Computed values

Au8Ga2Sn (C2/m) by r²SCAN => tin 5s occupation number per atom 1.7, DOS-weighted average of E − EF over occupied Sn 5s states -7.30 eV, tin 5p occupation number per atom 2.8, DOS-weighted average of E − EF over occupied Sn 5p states -4.09 eV
BaErAgSe3 (Cmcm, no. 63) by r2SCAN+rVV10 => Vzz at the Ag nucleus 2.21 ×10²¹ V/m², EFG asymmetry parameter η at the Ag site 0.98, Vzz at the Ba nucleus 0.22 ×10²¹ V/m², EFG asymmetry parameter η at the Ba site 0.43, magnitude of CQ(Ba) 1.25 MHz, highest-frequency Ba NQR line 0.643 MHz
Zr2CoNi (P-1, no. 2) by r²SCAN => magnetic moment 0.0 Bohr magnetons per atom
Fe2CoSn3 (Cmmm, no. 65) by r²SCAN => saturation magnetic polarisation Js 0.71 T, spin polarisation at the Fermi level -29 %